Computed values

- tetragonal SrTiO3, substitutional Ag on the Ti site, on 1 of 8 sublattice sites: r2SCAN+rVV10 (remark: doubtful) net spin moment of the cell 0.111 μB, largest spin moment on one atom 0.044 μB
- Li2VF6 (P42/mnm), Zn substituting for Li, 1 in 8: WC net spin moment of the cell 5 μB, largest spin moment on one atom 1.236 μB
- orthorhombic indium gallium aluminum phosphide (In2GaAl4P7) (Imm2), neutral In-site vacancy, 28-atom host supercell: TM (remark: doubtful: the moment doesn't fit the electron count, so bands are partly filled on this k-mesh) net spin moment of the cell 1.122 μB, largest spin moment on one atom 0.294 μB
- hexagonal ordered W0.25Mo0.75Se2 (P-6m2), substitutional Sb on the W site, on 1 of 4 sublattice sites: LDA (remark: doubtful) net spin moment of the cell 0.000 μB, largest spin moment on one atom 0.000 μB
- BaIrRhCu (R3m), neutral Cu interstitial, 32-atom cell: PBEsol (remark: doubtful) net spin moment of the cell 2.096 μB
- orthorhombic Zn2PN3 (Cmc2_1), substitutional Ni on the P site, doped with 25% nickel: r2SCAN net spin moment of the cell 1 μB, largest spin moment on one atom 0.632 μB
- hexagonal Ca3SiO5 (P6_3mc), substitutional Cl on the O site (site 3 of 3), on 1 of 20 sublattice sites: OFR2 net spin moment of the cell 1 μB, largest spin moment on one atom 0.120 μB
- rhombohedral barium osmium bismuth oxide (Ba2OsBiO6) (R-3), substitutional S on the O site, on 1 of 18 sublattice sites: HSE06 (remark: not the ground state; doubtful: two programs disagree under PBEsol) net spin moment of the cell 9 μB